Compound & Space group & Theory & Result \\
\hline
C6H6Cl2KNO3S & P21/c & r²SCAN+rVV10 & 44 component of the elastic stiffness tensor in Voigt notation 5.1 GPa; 55 component of the elastic stiffness tensor in Voigt notation 9.8 GPa; 66 component of the elastic stiffness tensor in Voigt notation 5.8 GPa; 15 component of the elastic stiffness tensor in Voigt notation -8.2 GPa; 25 component of the elastic stiffness tensor in Voigt notation 0.4 GPa; 35 component of the elastic stiffness tensor in Voigt notation -0.3 GPa \\
Li$_{2}$Ti$_{3}$O$_{7}$ & P2$_{1}$/m, no. 11 & DFT (r2SCAN) & 44 component of the elastic stiffness tensor in Voigt notation 75.1 GPa; 55 component of the elastic stiffness tensor in Voigt notation 65.2 GPa; 66 component of the elastic stiffness tensor in Voigt notation 46.7 GPa; 15 component of the elastic stiffness tensor in Voigt notation -8.3 GPa; 25 component of the elastic stiffness tensor in Voigt notation -4.3 GPa; 35 component of the elastic stiffness tensor in Voigt notation -27.5 GPa \\
CaMn2(P2O7)2 & P1 & r²SCAN+U & 44 component of the elastic stiffness tensor in Voigt notation 20.8 GPa; 55 component of the elastic stiffness tensor in Voigt notation 27.5 GPa; 66 component of the elastic stiffness tensor in Voigt notation 35.5 GPa; 14 component of the elastic stiffness tensor in Voigt notation -1.5 GPa; 15 component of the elastic stiffness tensor in Voigt notation -16.4 GPa; 16 component of the elastic stiffness tensor in Voigt notation -11.2 GPa \\
AgCuTiS$_{3}$ & P2$_{1}$/m, no. 11 & DFT (r2SCAN) & 46 component of the elastic stiffness tensor in Voigt notation 10.0 GPa \\
C$_{22}$H$_{32}$N$_{2}$O$_{11}$ & P1, no. 1 & r²SCAN+rVV10 & 24 component of the elastic stiffness tensor in Voigt notation 0.3 GPa; 25 component of the elastic stiffness tensor in Voigt notation 1.0 GPa; 26 component of the elastic stiffness tensor in Voigt notation 1.7 GPa; 34 component of the elastic stiffness tensor in Voigt notation 0.0 GPa; 35 component of the elastic stiffness tensor in Voigt notation 0.8 GPa; 36 component of the elastic stiffness tensor in Voigt notation 0.3 GPa \\
As$_{2}$Te & P$\bar{3}$m1, no. 164 & r²SCAN+rVV10 & 11 component of the elastic stiffness tensor in Voigt notation 119 GPa; 12 component of the elastic stiffness tensor in Voigt notation 32.7 GPa; 13 component of the elastic stiffness tensor in Voigt notation 29.0 GPa; 33 component of the elastic stiffness tensor in Voigt notation 31.8 GPa; 44 component of the elastic stiffness tensor in Voigt notation 33.5 GPa; 14 component of the elastic stiffness tensor in Voigt notation -19.4 GPa \\
CaBi$_{2}$FeO$_{6}$ & R3, no. 146 & r²SCAN+U & 11 component of the elastic stiffness tensor in Voigt notation 193 GPa; 12 component of the elastic stiffness tensor in Voigt notation 122 GPa; 13 component of the elastic stiffness tensor in Voigt notation 72.6 GPa; 33 component of the elastic stiffness tensor in Voigt notation 132 GPa; 44 component of the elastic stiffness tensor in Voigt notation 44.9 GPa; 14 component of the elastic stiffness tensor in Voigt notation -3.8 GPa \\
Rh$_{2}$PdPt & P4mm, no. 99 & DFT (r2SCAN) & 11 component of the elastic stiffness tensor in Voigt notation 402 GPa; 12 component of the elastic stiffness tensor in Voigt notation 160 GPa; 13 component of the elastic stiffness tensor in Voigt notation 199 GPa; 33 component of the elastic stiffness tensor in Voigt notation 335 GPa; 44 component of the elastic stiffness tensor in Voigt notation 118 GPa; 66 component of the elastic stiffness tensor in Voigt notation 87.9 GPa \\